## diamond cubic elemental silicon, Al_Si–Al_Si pair, charge -1, spin 1/2, about D3d symmetry, nucleus: Si with 3 Si at 2.34 to 2.35 Å and 1 Al at 2.40 Å, 2.4 Å from the atom with the most spin, mean of 6 alike
DD-PBE0 on HSE06 geometries results
Voronoi spin population of the atom: 0.027 electrons